{"compound": "a-InGaZnO4 (cooling rate 3 K/ps)", "system": "O atom (neighbours Zn at 1.96 Å (which has 4 O), In at 2.04 Å (4 O), In at 2.13 Å (6 O), Zn at 2.15 Å (3 O); 2.62 Å from the defect) at an O vacancy (charge 0; the missing O was bonded to 1 In, 1 Ga and 2 Zn; nearest metals Zn at 1.7 Å, Ga at 1.8 Å, Zn at 2.3 Å, In at 2.4 Å and Zn at 2.9 Å), broadening of 1 eV, energy axis shifted so the ZnO peak matches experiment", "method": "LAK with a full core hole on r2SCAN geometries", "remark": "not checked against measurements; a learned potential made the glass", "peak cross-section of the O K-edge absorption (1st of 4 peaks) [Mb]": 0.97, "peak cross-section of the O K-edge absorption (2nd of 4 peaks) [Mb]": 0.78, "peak cross-section of the O K-edge absorption (3rd of 4 peaks) [Mb]": 0.52, "peak cross-section of the O K-edge absorption (4th of 4 peaks) [Mb]": 0.36}